Simulation summary

B₂NP (#25) by PBE+D3(BJ) -> first-shell B bond distance (max.) 1.551 angstrom